Computed values

| crystal | case | theory | remark | result |
|---|---|---|---|---|
| gaseous trimethylindium (InMe3) | In atom (bonded to 3 C), molecule in vacuo | r2SCAN+rVV10 | - | indium–carbon bond length 2.17 Å |
| amorphous SiO₂ with a surface OH density of 4.1 nm⁻² | In atom (in CH3In; bonded to C, and to 2 O of the surface) of the adsorbed product of the step O-H* + O-InMe2* → (O)2InMe* + CH4 (earlier: InMe3 binds at O-H and loses Me as CH4), θ = 0.69 nm⁻² | r2SCAN+rVV10 | one small patch, and a learned potential made the glass; the surface is metastable, as it has a lower form; the product may have lower forms | indium–carbon bond length 2.11 Å; smallest r(In–O) to a substrate atom 2.01 Å; maximum In–O bond distance to the substrate 2.04 Å; z coordinate relative to the highest non-hydrogen atom of the slab without adsorbate 0.5 Å |
| bare W(110) surface | In atom (in CH3In; bonded to C, and to 4 W of the surface) of reacted InMe3 (split into CH3In (on W) and 2 × CH3 (on W)), θ = 0.88 nm⁻² | r2SCAN+rVV10 | other products may be lower | indium–carbon bond length 2.15 Å; smallest r(In–W) to a substrate atom 2.79 Å; maximum In–W bond distance to the substrate 3.18 Å; z coordinate relative to the highest non-hydrogen atom of the slab without adsorbate 2.3 Å |